{"formula": "cubic boron arsenide", "case": "Sb(B) center, M_tot = 1 μ_B at q = +1, M_tot = 0 μ_B at q = 0", "xc": "HISS", "remark": "this method missed its lab check", "charge-state transition level (0/+1) referenced to the VBM [eV]": 1.63, "charge-state transition level (0/+1) under the CBM [eV]": 0.52}
{"formula": "initially bare TiN(100), after 11.2 exchanges per nm² of N for 2 O", "case": "one impact of a neutral 25 eV Ar atom, incident along the normal, aimed at a point 0.1 Å from the highest Ti atom, on a line that passes 0.10 Å from Ti at the top and 1.69 Å from O 0.4 Å above the top, slab at 0 K, at the moment of the greatest force on the projectile", "xc": "r²SCAN", "remark": "not checked against measurements; one trajectory, not a mean", "potential energy with respect to the substrate at rest and the projectile at infinite separation [eV]": 15.82}